As4BaMg2Sr2 [C2/m] was studied in rev-vdW-DF2, where its excess enthalpy over a mechanical mixture of C2/m Ba3Mg2As4 and C2/m Sr3Mg2As4 equals 22.16 meV per atom.